formula, space group, system, method, remark, result
LiBa2RuO6, Fm-3m, "Sr substituting for Ba, 1 in 8", MS0, doubtful: it includes the strain energy of another functional's geometry, substitution energy 0.22 eV
niobium subcarbide, P-3m1, "substitutional Bi on the Nb site, on 1 of 18 sublattice sites", r2SCAN, -, N(E) within ~0.4 eV of E_F 0.368 states/eV per atom
CaMgCu2P2, P-3m1, -, r2SCAN+D4, -, volume 16.5 Å3/atom
PtB, P-3m1, "(11-20) surface, 6.1 Å film", MGGAC, -, work function Φ 4.89 eV
Hf2CSe MAX phase, -, -, r2SCAN-L, doubtful: it includes the strain energy of another functional's geometry, formation energy -1.27 eV/atom
Pt5PdGe2Si(010) surface, Amm2, 17.1 Å thick layer, r2SCAN, -, nearest-neighbor distance averaged over all atoms 2.467 Å; vertical distance between the film's topmost and bottommost nuclei 15.47 Å; shortest nearest-neighbor distance 2.391 Å
Sc4Pt3Ga(11-20) surface, R-3m, 9.3 Å thick layer, PET-OMat-S (machine-learned potential), -, surface energy per unit area 1.07 J/m²
HfZrIrCo, F-43m, -, PBEsol, not the ground state, calculated energy gap 0.00 eV
TiP2O6F2, P-3m1, -, r2SCAN+D3(BJ), -, calculated energy gap 2.80 eV
Hf2TiGe2, P4/mbm, -, SG4, -, N(E) within ~0.2 eV of E_F 0.827 states/eV per atom
TiNiGe, Pnma, "(010) surface, 5.6 Å film", PBEsol, -, surface energy per unit area 2.46 J/m²
YIrSi3(100) surface, I4mm, 4.2 Å thick layer, HSE12s, -, N(E) within ~0.2 eV of E_F 0.493 states/eV per atom